With DFT (PBEsol), we obtain for a neutral Ru interstitial in Ru (supercell size: 36 atoms) a greatest distance moved by any host atom of 0.768 Å.